Calculated properties

compound & case & method & remark & E_seg relative to a substitutional site in bulk Cu (negative if bound) [eV] \\
\hline
Ag at the fcc Cu Σ13 (320)[001] symmetric tilt boundary & substituting on the most open Cu site, one solute atom per 0.69 nm² & r²SCAN & this method missed its lab check & -0.68 \\